DFT results

compound & system & theory & shortest bond from adsorbate F to surface Ti [Å] & largest Δr(S–F) upon adsorption [Å] \\
\hline
SF6 on bare TiO2 anatase (101) & molecularly adsorbed at 0.86 per nm² & r2SCAN+rVV10 & 2.52 & 0.037 \\